{"formula": "Na2FeSnF6", "sg": "P1, #1", "xc": "HSE06", "maximum absolute local magnetic moment on Fe (atomic-sphere integration) [Bohr magnetons]": 3.47}
{"formula": "Na5HgF8", "sg": "I-4, #82", "xc": "HSE06", "maximum absolute local magnetic moment on Hg (atomic-sphere integration) [Bohr magnetons]": 0.34, "maximum absolute local magnetic moment on F (atomic-sphere integration) [Bohr magnetons]": 0.17}
{"formula": "Y-type hexaferrite BaZnFe6O11", "xc": "HSE06", "maximum absolute local magnetic moment on Fe (atomic-sphere integration) [Bohr magnetons]": 4.06, "maximum absolute local magnetic moment on O (atomic-sphere integration) [Bohr magnetons]": 0.32}
{"formula": "Ba3Nb2VO9", "sg": "P-3m1, #164", "xc": "HSE06", "maximum absolute local magnetic moment on V (atomic-sphere integration) [Bohr magnetons]": 2.05}